{"compound": "the reaction CHCO* → CH* + CO* on Mo(110)", "method": "RPBE//rev-vdW-DF2", "activation energy (E_a) relative to the adsorbed reactant state [eV]": 0.75}
{"compound": "the reaction Ru(cyclo[CH2CHCHCHCHCH])(C6H6)* → Ru(C6H6)* + cyclo[CH2CHCHCHCHCH]* on Ru(0001)", "method": "rev-vdW-DF2", "remark": "this method missed its lab check; the barrier may be far too high, as the path may not begin at the reactant's lowest pose", "activation energy (E_a) relative to the adsorbed reactant state [eV]": 0.93}